1. monoclinic Ti8C3N4 [C2/m], neutral vacancy on the N sublattice (site 2 of 3), 30-atom supercell, referenced to the pure elements: r2SCAN formation energy 5.13 eV
2. cubic NbFe2 [Fd-3m], neutral Nb-on-Fe antisite, supercell size: 24 atoms, chemical potential limit: Fe-rich: HSE06 (remark: doubtful: it includes the strain energy of another functional's geometry) formation energy 0.35 eV
3. rhombohedral Ba3Cr2S6 [R-3c], neutral vacancy on the Cr sublattice (site 2 of 2), 44-atom supercell, referenced to the pure elements: PBEsol (remark: not the ground state) formation energy 3.56 eV
4. monoclinic K2Li2PbO4 [C2/m], neutral vacancy on the Li sublattice, 27-atom supercell, referenced to the pure elements: PBEsol formation energy 4.11 eV
5. triclinic LaZnGa3 [P-1], neutral vacancy on the Ga sublattice (5-fold site), 30-atom supercell, referenced to the pure elements: AM05 (remark: doubtful: it includes the strain energy of another functional's geometry) formation energy 1.32 eV
6. tetragonal Ir2CuZn5 [I4/mmm], neutral vacancy on the Zn sublattice (next to 4 Ir and 8 Zn), 32-atom supercell, referenced to the pure elements: r2SCAN formation energy 0.94 eV
7. orthorhombic Sc3SiS2 [Immm], neutral Si-on-S antisite, 30-atom supercell, referenced to the pure elements: PBEsol formation energy 2.92 eV
8. rhombohedral Ge2Si7C [R3m], neutral vacancy on the Si sublattice (site 5 of 7), 30-atom supercell, referenced to the pure elements: PET-OMat-S (machine-learned potential) formation energy 1.17 eV
9. rhombohedral Y2Ir3Zn [R-3m], neutral O interstitial defect, 24-atom supercell, referenced to the pure elements: PBEsol formation energy -1.68 eV
10. tetragonal TiMn2Pt [P4/mmm], neutral H interstitial defect, 32-atom supercell, referenced to the pure elements: r2SCAN+rVV10 (remark: doubtful: it includes the strain energy of another functional's geometry) formation energy -0.19 eV
11. tetragonal Co2AuSe4 [I4_1/amd], neutral vacancy on the Au sublattice, 28-atom supercell, referenced to the pure elements: PET-OMat-S (machine-learned potential) formation energy 0.34 eV
12. Hf8CN5 [Cm], neutral Hf vacancy (site 6 of 8), 28-atom cell, from the pure elements: PBEsol formation energy 2.66 eV
13. cubic Ti2Ir6B [Fm-3m], neutral vacancy on the Ir sublattice, 36-atom supercell, referenced to the pure elements: r2SCAN+SOC (remark: doubtful: it includes the strain energy of another functional's geometry) formation energy 1.92 eV
14. monoclinic Ti3SiO8 [Pm], neutral vacancy on the O sublattice (site 3 of 8), 24-atom supercell, referenced to the pure elements: HSE06 (remark: doubtful: it includes the strain energy of another functional's geometry) formation energy 5.93 eV
15. tetragonal MgPdGa [I4mm], neutral Pd-on-Ga antisite, 27-atom supercell, referenced to the pure elements: PET-MAD-S 1.6 (machine-learned potential) formation energy -0.78 eV
16. tetragonal SrGaSi [I4_1md], neutral vacancy on the Sr sublattice, 30-atom supercell, referenced to the pure elements: r2SCAN formation energy 3.19 eV
17. tetragonal CaLa4Te5 [I4/mmm], neutral vacancy on the La sublattice (site 1 of 2), 50-atom supercell, referenced to the pure elements: SevenNet-0 (machine-learned potential) formation energy 0.92 eV
18. HfPtS4 [P-3m1], neutral Pt vacancy, 24-atom cell, from the pure elements: LDA (remark: doubtful: it includes the strain energy of another functional's geometry) formation energy 4.10 eV
19. Ru4Al3B2 [P4/mmm], neutral Al vacancy (next to 8 Ru), 36-atom cell, from the pure elements: HSE06 (remark: doubtful: it includes the strain energy of another functional's geometry) formation energy 4.41 eV
20. rhombohedral TiTaC [R3m], neutral Ti-on-Ta antisite (site 1 of 2), 24-atom supercell, referenced to the pure elements: r2SCAN formation energy -0.34 eV
21. trigonal BaMgO2 [P3_121], neutral vacancy on the Ba sublattice, 36-atom supercell, referenced to the pure elements: WC (remark: doubtful: it includes the strain energy of another functional's geometry) formation energy 8.36 eV
22. tetragonal Ta8Ir [I4/mmm], neutral vacancy on the Ta sublattice (8-fold site), supercell size: 27 atoms, chemical potential limit: Ta-rich: PBEsol formation energy 3.13 eV
23. orthorhombic Cd6SSe2Te3 [Pmm2], neutral Te self-interstitial, 24-atom supercell, referenced to the pure elements: LDA (remark: doubtful: it includes the strain energy of another functional's geometry) formation energy 0.94 eV
24. cubic NaAg3HfS4 [P-43m], neutral Ag-on-S antisite, 36-atom supercell, referenced to the pure elements: r2SCAN formation energy 4.47 eV